formula; symmetry; theory; result
hexagonal Rh6WTi; P-6m2, No. 187; r²SCAN; "imaginary dielectric function ε2 (interband only) at 0.5 eV 62; imaginary dielectric function ε2 (interband only) at 0.75 eV 41; imaginary dielectric function ε2 (interband only) at 1 eV 35; imaginary dielectric function ε2 (interband only) at 1.25 eV 31; imaginary dielectric function ε2 (interband only) at 1.5 eV 35; imaginary dielectric function ε2 (interband only) at 2 eV 44"
tetragonal CuNi3La2Si4; P-4m2, No. 115; r²SCAN; "shortest Ni–Si bond length 2.35 Å; shortest Cu–Si bond length 2.40 Å; shortest La–Si bond length 3.13 Å"
orthorhombic PtRuNiTa; Pmmm, No. 47; r²SCAN; "shortest Ni–Pt bond length 2.65 Å; shortest Ta–Ru bond length 2.65 Å"
orthorhombic PtPdMo; Pnma, No. 62; r²SCAN; "bare plasma frequency ωpl 5.22 eV; Fermi velocity vF (rms) 4.85 ×10⁵ m/s; electrical resistivity times electron MFP 9.51 ×10⁻¹⁶ Ω m²; minimum plasma frequency 3.66 eV; ωp,max 6.58 eV; best-axis ρλ 6.49 ×10⁻¹⁶ Ω m²"
rhombohedral RbTlB2H8; R-3m, No. 166; r²SCAN; "mh* (ab plane) 1.5 mₑ; effective mass of holes in the c direction 1.1 mₑ"
trigonal Cd2Ba2O2TeS; P3m1, No. 156; r²SCAN+rVV10; "principal EFG component Vzz at the Te site -0.90 ×10²¹ V/m²; electric field gradient asymmetry η at the tellurium nucleus 0.00; principal EFG component Vzz at the S site -7.37 ×10²¹ V/m²; electric field gradient asymmetry η at the sulfur nucleus 0.00; size of the S NMR quadrupolar coupling CQ 12.4 MHz; maximum sulfur nuclear quadrupole resonance (NQR) frequency 6.19 MHz"
tetragonal GaAuSc2; P4/mmm, No. 123; r²SCAN; DOS(EF) (with SOC) 0.51 per eV per atom
triclinic C18H20CuN4O6; P-1, No. 2; r²SCAN+rVV10 shifted to the HSE06 gap; "n(0) 1.74; high-frequency dielectric constant 3.02; refractive index n (λ = 589 nm) 1.78; long-wavelength Δn 0.380; birefringence Δn at 589 nm 0.441; Abbe value 22"